DFT results

Ba₂RhSbN (space group P4/mmm, tetragonal)
functional: r²SCAN+rVV10
nearest neighbours (Rh–N): 1.86 Å
nearest neighbours (Ba–N): 3.01 Å
nearest neighbours (Ba–Sb): 3.54 Å